Calculated properties

formula, case, functional, remark, result
P substituting for Si at the coincidence interface of tetragonal MoSi2(110) with β-Si3N4(0001), "one solute atom per 0.53 nm², matched at 3:1 surface cells, rotated by 29.9°, Si3N4 strained by 3.1% and 2.8%", r2SCAN, "this method missed its lab check; an idealized interface, with no sites tried inside the Si3N4; the fracture surfaces are metastable", "solute-induced change in the work of separation per solute atom in the Rice-Wang model, solute on the MoSi2 side after fracture (negative = embrittling) 0.33 eV; segregation-induced change in W_sep per unit area (solute staying on the MoSi2 fracture surface) 0.10 J/m2"
S at the Ru(0001)/N-terminated WC-type TaN(0001) coincidence interface, "areal solute density 1/1.01 nm⁻², commensurate 16:13 surface cells, θ = 13.9°, ε(TaN) = 2.2%, 2.2%", PBEsol, "the same calculation in r2SCAN missed its lab check; an idealized interface, with no sites tried inside the TaN; the fracture surfaces are metastable", "solute-induced change in the work of separation per solute atom in the Rice-Wang model, solute on the TaN side after fracture (negative = embrittling) -1.06 eV"
Zn-for-Rh substitution at the Σ5 (310)[001] symmetric tilt grain boundary in RhAl of CsCl type, Γ = 1/0.84 atoms/nm², r2SCAN, not checked against measurements, "Rice-Wang embrittlement energy per solute atom, signed negative for embrittlers and positive for cohesion enhancers, solute at its lowest-energy site on either fracture surface -1.60 eV; change in ideal work of separation per area, solute in its most stable free-surface site on either side -0.30 J/m2; energy to transfer the solute from a substitutional site in bulk RhAl to its most stable site on either fracture surface -3.23 eV"
Ga solute atom at the Σ3 (112) symmetric tilt grain boundary about [1-10] in fcc Al, Γ = 1/0.78 atoms/nm², PBEsol, only its sign in r2SCAN was checked against measurements, "Rice-Wang embrittlement energy per solute atom, signed negative for embrittlers and positive for cohesion enhancers, solute at its lowest-energy site on either fracture surface -0.26 eV"
Ru solute at a Σ7 (111) twist boundary in fcc Cu, Γ = 1/1.16 atoms/nm², RPBE, only its sign in r2SCAN was checked against measurements, "Rice-Wang embrittlement energy per solute atom, signed negative for embrittlers and positive for cohesion enhancers, solute at its lowest-energy site on either fracture surface 0.07 eV"
Ru(0001)/bcc Ta(110) CSL heterointerface containing Nb, "areal solute density 1/0.76 nm⁻², commensurate 6:5 surface cells, θ = 19.5°, ε(Ta) = 0.2%, -1.8%", PBEsol, "the same calculation in r2SCAN missed its lab check; an idealized interface, with no sites tried inside the Ta; the conductor would break within itself first", "solute-induced change in the work of separation per solute atom in the Rice-Wang model, solute on the Ta side after fracture (negative = embrittling) 1.99 eV"
Sn segregant at the coincidence interface between Mo(110) and β-Si3N4(0001), "areal solute density 1/1.05 nm⁻², commensurate 15:2 surface cells, θ = 19.5°, ε(Si3N4) = 3.6%, 1.5%", RPBE, "the same calculation in r2SCAN missed its lab check; an idealized interface, with no sites tried inside the Si3N4; the fracture surfaces are metastable; the parted face has a broken bond, near which the guest sits; includes a transfer of charge that parted faces wouldn't have", "solute-induced change in the work of separation per solute atom in the Rice-Wang model, solute on the Si3N4 side after fracture (negative = embrittling) -1.46 eV"
Sb impurity at the bcc Mo Σ7 (321)[-111] symmetric tilt GB, Γ = 1/0.93 atoms/nm², RPBE, only its sign in r2SCAN was checked against measurements, "Rice-Wang embrittlement energy per solute atom, signed negative for embrittlers and positive for cohesion enhancers, solute at its lowest-energy site on either fracture surface -2.22 eV"